First-principles data

V3MoO6 (space group R3)
functional: r²SCAN
remark: doubtful
density of states within about 0.4 eV of the Fermi level: 0.454 states/eV per atom
spin polarisation near the Fermi level: 74.13 %
largest spin moment on one atom: 1.900 μB